| formula | system | functional | remark | result |
|---|---|---|---|---|
| grain boundary diffusion of F in bcc W along the Σ5(310)[001] symmetric tilt boundary | - | PBEsol | the same calculation in r2SCAN missed its lab check | ΔE_seg (reference: most stable solute site in bulk W, negative = segregation favored) -2.77 eV |
| bare a-HfO₂ slab | etch step *OH + *OH → *O + H2O(g) (H2O forming from OH and a neighbouring OH; once the site has reacted with 2 HBr), 1.19 nm² slab cell | HSE06-D3(BJ)//r²SCAN+rVV10 | not checked against measurements; a higher saddle may lie on the way; one patch of a glass that a learned potential made; the initial surface may have a lower form | max_(i<j) (Ej − Ei) along the reaction path, including desorption 1.70 eV |